According to r²SCAN, KRbAsOF5 in Imm2 has a volume of 16.5 Å³/atom.